formula & space group & case & method & remark & result \\
\hline
4H SiC(10-10) contacted by hexagonal NbN(10-10) & - & - & r²SCAN+rVV10 with HSE06 band edges & this method failed a lab check: a barrier's change between two metals on one substrate & electron barrier 1.18 eV; hole barrier 1.96 eV \\
BeTe(110) with a TiN overlayer & - & - & r²SCAN with HSE06 band edges & this method failed a lab check: a barrier's change between two contacts on one III–V crystal; this method failed a lab check: a barrier's change between two nitrides or other such compounds on Si or Ge & electron barrier 2.06 eV; hole barrier 0.346 eV \\
magnesium aluminum telluride MgAl₂Te₄ & Fd-3m, No. 227 & - & hybrid DFT (HSE06) & - & least vertical distance from the electrons' band to the next, near its edge, in HSE06, up to 5 eV 0.13 eV \\
CdCl₂(0001) with a NiGe(101) overlayer & - & - & r²SCAN+rVV10 & this method failed a lab check: work of separation & work of separation 0.239 J/m² \\
P63/mmc WSe2(0001) on P63/mmc InGaO3(0001) & - & - & r²SCAN+rVV10 & - & work of separation 0.302 J/m²; shortest distance across 3.20 Å; interface dipole -0.190 eV \\
zinc gallium titanium nitride ZnGaTiN₃ & Cc, No. 9 & partner: Ag(001) & r²SCAN+rVV10 & - & work of adhesion to Ag(001) by r2SCAN+rVV10 1.55 J/m²; wetting ratio with Ag(001) by r2SCAN+rVV10 0.61; energy of the interface with Ag(001) by r2SCAN+rVV10 1.60 J/m² \\
FeCo(110) with a bcc W(110) overlayer & - & - & r²SCAN+rVV10 & - & work of separation 5.49 J/m²; shortest distance across 2.54 Å; contact potential -0.229 eV \\
GaF₃(01-12) with a ZrMo₂(111) overlayer & - & - & r²SCAN+rVV10 & - & shortest distance across 2.23 Å; interface dipole -2.79 eV \\
ZrOS(100) with a KH(100) overlayer & - & - & r²SCAN+rVV10 & - & work of separation 1.20 J/m²; shortest distance across 1.88 Å; interface dipole -2.75 eV \\
Nb(110) with a PtCoO₂(01-12) overlayer & - & - & r²SCAN+rVV10 & - & work of separation 4.09 J/m²; shortest distance across 1.99 Å; contact potential 0.354 eV \\
LiBr(100) contacted by Ba₃SnO(100) & - & - & r²SCAN+rVV10 with HSE06 band edges & this method failed a lab check: a barrier's change between two metals on one substrate & electron barrier 0.953 eV; hole barrier 5.18 eV \\
R-3c AlF3(01-12) on Pca21 ZrO2(110) & - & - & r²SCAN+rVV10 with HSE06 band edges & - & valence offset (film less substrate) -4.58 eV; conduction offset (film less substrate) 0.663 eV \\